Simulation summary

According to r2SCAN+rVV10, CdSb2Se4 (C2/m) has a Bader partial charge averaged over Cd sites of 0.88 e, a Bader partial charge averaged over Sb sites of 1.01 e and a Bader partial charge averaged over Se sites of -0.73 e. At the DFT (r2SCAN) level, MnZn6 (Fm-3m) shows an absorption cross section per unit volume of a small sphere in water from 400 to 700 nm of 11 μm²/μm³ and an absorption cross section per unit volume of a small sphere in water from 700 to 1350 nm of 3.1 μm²/μm³. At the DFT (r2SCAN) level, Sc2Ga3Al3 (Pmmm) shows a Bader partial charge averaged over Sc sites of 1.32 e, a Bader partial charge averaged over Ga sites of -0.93 e and a Bader partial charge averaged over Al sites of 0.05 e. According to DFT (r2SCAN), Ti4In3Al (P4/mmm) has a plasma energy of 3.06 eV, an RMS Fermi velocity of 3.22 ×10⁵ m/s, a bulk resistivity × electron mean free path of 18.7 ×10⁻¹⁶ Ω m², a minimum unscreened plasma frequency of 1.69 eV, a plasma frequency along the direction where it is highest of 3.55 eV and a product of resistivity and electron mean free path along the most favourable axis of 13.6 ×10⁻¹⁶ Ω m². At the DFT (r2SCAN) level, lithium caesium sulphate (Pnma) shows a nearest-neighbour bond length d(S–O) of 1.47 Å, a nearest-neighbour bond length d(Li–O) of 1.89 Å and a nearest-neighbour bond length d(Cs–O) of 3.20 Å. At the DFT (r2SCAN) level, Cu2Au8In (C2/m) shows a Fermi-level DOS including spin-orbit effects of 0.29 per eV per atom. At the DFT (r2SCAN) level, K2SrPbF8 (P2/m) shows a mh* (∥ c) of 2.1 m_e and an effective hole mass mh along the reciprocal axis a* of 18 m_e. At the DFT (r2SCAN) level, Sc3ZrIr4 (R-3m) shows a Bader partial charge averaged over Sc sites of 1.64 e, a Bader partial charge averaged over Zr sites of 1.78 e and a Bader partial charge averaged over Ir sites of -1.68 e. At the r2SCAN+rVV10 level, MnSbS2Cl (Pnma) shows an electric field gradient Vzz at Mn of -2.04 ×10²¹ V/m², an asymmetry parameter η of the Mn EFG tensor of 0.82, a Mn quadrupolar coupling magnitude of 16.3 MHz, a highest NQR transition frequency for Mn of 4.43 MHz, an electric field gradient Vzz at Sb of -20.8 ×10²¹ V/m² and an asymmetry parameter η of the Sb EFG tensor of 0.09. At the DFT (r2SCAN) level, Hf4CN (Imma) shows an ε″ (interband, 3 eV) of 9.0 and an ε″ (interband, 5 eV) of 6.4. According to DFT (r2SCAN), ScMgPd4In2 (R-3m) (remark: metallic, and in good metals electrons carry most of the heat) has a Pugh's ratio B/G of 3.05, a longitudinal sound velocity of 4.52 km s⁻¹, a speed of sound (transverse waves) of 2.16 km s⁻¹, a mean acoustic wave velocity of 2.43 km s⁻¹, a θ_Debye of 281 K and a minimum lattice thermal conductivity of 0.74 W m-1 K-1. According to r2SCAN+rVV10, Cs2Sc2ZrS6 (C2/m) has an n-type DOS effective mass of 1.4 m_e, a CB effective density of states at room temperature of 4.3e+19 cm^-3, an energy separation between the two lowest conduction bands of 0.35 eV, an effective mass (holes) of 0.71 m_e, a density of states effective mass of holes of 2.0 m_e and a VB effective density of states at room temperature of 7.3e+19 cm^-3.